First-principles data

DFT (r2SCAN) gives an O atom (bonded to 3 In and 1 Ga; 2.56 Å from the defect) at interstitial H (charge -1; as H on metal; nearest metals In at 1.8 Å, In at 1.8 Å, Ga at 2.7 Å, Ga at 3.1 Å and In at 3.2 Å) in a-InGaZnO4 (remark: such values missed their lab check; a learned potential made the glass; usually not the lowest form at this charge; the sign means little, as η is near 1) a ¹⁷O quadrupole coupling constant (C_Q) of -2.67 MHz and an asymmetry ηQ of the quadrupole coupling tensor of 0.93.